DFT-r2SCAN run on Na_Cu substitutional defect in amorphous Cu50Zr50, averaged over the different sites (remark: a learned potential made the glass) finished: Bader charge on the Na atom = 0.69 e, Na Bader volume = 8.1 Å^3, magnetic moment of the sodium atom, m(Na) = 0 μ_B, nearest-neighbor distance of Na = 2.63 Å